First-principles data

Compound  System  Method  Remark  Gallium 2p core-level binding energy minus its mean value in the film without defects [eV]
InGaZnO4 (amorphous, quench rate = 270 K/ps)  Ga atom (neighbours O at 1.88, 1.95, 1.99 and 1.99 Å; H at 1.68 Å; nearest metal Ga at 2.80 Å; 1.68 Å from the defect) at an O vacancy holding one H (charge -1; as H on metal; the missing O was bonded to 1 In, 1 Ga and 2 Zn; nearest metals Ga at 1.9 Å, In at 2.2 Å, Zn at 2.2 Å, Zn at 2.7 Å and Zn at 3.6 Å)  HSE06 ΔSCF on r²SCAN geometries  not checked against measurements; a learned potential made the glass; it may ionize in a larger cell; metals trap two of the electrons, and in HSE06 such forms are almost never as stable as charge +1; without the cell's charged background, about 0.2 eV higher per unit of positive charge  -0.14
amorphous Ga2O3  Ga atom (neighbours O at 1.88, 1.91, 1.94, 1.95 and 1.96 Å; nearest metal Ga at 2.83 Å; 2.47 Å from the defect) at interstitial H (charge +1; as a hydroxyl; nearest metals Ga at 2.4 Å, Ga at 2.5 Å, Ga at 3.0 Å, Ga at 3.3 Å and Ga at 3.4 Å)  r²SCAN ΔSCF  not checked against measurements; a learned potential made the glass; without the cell's charged background, about 0.2 eV higher per unit of positive charge  0.37